First-principles data

Ti6PtAu (Pm-3), neutral Ti-on-Au antisite, 32-atom cell by r2SCAN+rVV10 -> density of states within about 0.4 eV of the Fermi level 1.206 states/eV per atom
C2 Ti1 W1 (Pmm2, no. 25), Ta-on-Ti substitution (Ta_Ti), on 1 of 8 sublattice sites by GGA-PBEsol -> density of states within about 0.4 eV of the Fermi level 0.739 states/eV per atom